Within r2SCAN+rVV10 with HSE06 band edges, cubic germanium (110) covered by tetragonal NaMgAs (001), coincidence cell 2 is found to have a VBO (film relative to the substrate) of -0.672 eV and a CBO (film relative to the substrate) of 0.413 eV.
the BaTi$_{0.5}$Zr$_{0.5}$O$_{3}$/Ba$_{0.5}$Pb$_{0.5}$Zr$_{0.75}$Ti$_{0.25}$O$_{3}$ heterojunction grown on BaZrO$_{3}$(001) was studied in a dielectric-dependent hybrid + SOC (remark: this method failed a lab check: barrier for electrons), where its CBO (second layer relative to the first layer) equals 0.115 eV.